HSE06+D3(BJ) run on Hf2ZrSnSe8 (P3m1), +3.6% shear strain between [11-20] and [0001] finished: calculated lowest direct bandgap = 1.702 eV